ordered AlSb$_{0.75}$As$_{0.25}$ [P$\bar{4}$3m]
functional: revPBE+D3(BJ)
remark: doubtful: it includes the strain energy of another functional's geometry
energy of mixing ΔE$_{mix}$ (reference states: AlAs and AlSb, both in space group F$\bar{4}$3m): 22.27 meV per atom